Simulation summary

C15 LaRh2 in Fd-3m, (100) surface, ending in half a plane of La over 2 Rh | r2SCAN meta-GGA | work function: 3.26 eV
SrAg2Al3 in P6/mmm, (0001) surface, ending in 3 Al over SrAg2 | r2SCAN meta-GGA | work function: 4.65 eV
Y6Pt13Ga4 in #229, (110) facet, Y2Pt3Ga2 termination above 2 Y | r2SCAN meta-GGA | work function: 4.17 eV
La3Ti2O7 in #139, (001) facet, TiO2 termination above LaO | r2SCAN meta-GGA | work function: 2.11 eV
Ti6Bi2As in P-62m, (10-10) surface, ending in Ti over Bi | r2SCAN meta-GGA | work function: 3.94 eV
ScNi5 in #191, (10-11) facet, ScNi2 termination above Ni | r2SCAN meta-GGA | work function: 4.17 eV
TiW4B6 in #65, (110) facet, B termination above W, B and Ti | r2SCAN meta-GGA | work function: 4.65 eV
Mn5Si3-type pentatitanium trisilicide, (0001) facet, half a plane of Ti termination above Ti3Si3 | r2SCAN meta-GGA | work function: 3.18 eV [experiment: Ti5Si3 (P63/mcm): work function = 3.71 eV]
TaMnIrPt in #47, (111) facet, TaMnIrPt termination above TaMnIrPt | r2SCAN meta-GGA | work function: 4.71 eV
Y4Si3 in #220, (211) facet, Y termination above Si | r2SCAN meta-GGA | work function: 2.78 eV
TiNiGa in #189, (11-21) facet, 2 Ni termination above 2 Ti | r2SCAN meta-GGA | work function: 4.23 eV
V3S in #121, (101) facet, V termination above V and V | r2SCAN meta-GGA | work function: 3.62 eV
MgRh3Al2 in P4/mmm, (100) surface, ending in half a plane of Rh over MgAl2 | r2SCAN meta-GGA | work function: 3.65 eV
NdPtGa in #62, (001) facet, Ga termination above Pt | r2SCAN meta-GGA | work function: 4.06 eV
Mn2VAl in Fm-3m, (111) surface, ending in half a plane of V over Mn | r2SCAN meta-GGA | work function: 3.43 eV
Hg2Ge2AsP3 in #5, (20-1) facet, Hg termination above P | r2SCAN meta-GGA | work function: 3.45 eV